Within DFT (LDA), an atomically thin sheet of Al5InTe3Se3 (remark: doubtful) is found to have a conduction band minimum below the vacuum level of 4.30 eV.
Within DFT-PBE, the Li2TiF6(001) surface [P4_2/mnm] (4.5 Å thin film) is found to have a conduction band minimum below the vacuum level of 3.81 eV.
The (010) surface of M'-YTaO4 [P2/c] (16.3 Å film) was studied in PW91, where its conduction band minimum below the vacuum level equals 3.56 eV.
the pseudobrookite-type MgTi2O5(001) surface (9.9 Å thin film) was studied in DFT (LDA), where its conduction band minimum below the vacuum level equals 4.12 eV.